Simulation summary

Calculations on an O atom (bonded to 2 In and 1 Ga at 1.81 to 2.12 Å) in amorphous InGaZnO4 (cooled at 3 K/ps) (defect-free, quenched sample 1) with DFT-r2SCAN (remark: such values missed their lab check; a learned potential made the glass) yield a ¹⁷O QCC (C_Q) of 4.90 MHz and a η_Q of 0.36.
With LAK on r2SCAN geometries, we obtain for an O atom (bonded to 1 In and 3 Zn; 3.26 Å from the defect) at interstitial H (charge +1; as a hydroxyl; nearest metals Zn at 2.4 Å, Zn at 2.5 Å, Zn at 2.5 Å, Zn at 2.6 Å and Zn at 2.7 Å) in amorphous In-Zn oxide (In:Zn = 1:5) (remark: such values missed their lab check; a learned potential made the glass; includes a lasting rearrangement of the glass; the sign means little, as η is near 1) a ¹⁷O QCC (C_Q) of 2.33 MHz.
With HSE06 on r2SCAN geometries, we obtain for an O atom (bonded to 1 In and 2 Ga; 3.24 Å from the defect) at interstitial H (charge -1; as H on metal; nearest metals Zn at 1.8 Å, In at 1.9 Å, Zn at 3.0 Å, Zn at 3.1 Å and In at 3.2 Å) in amorphous In-Ga-Zn oxide (In:Ga:Zn = 4:2:3) (remark: such values missed their lab check; a learned potential made the glass; usually not the lowest form at this charge) a ¹⁷O QCC (C_Q) of 5.28 MHz.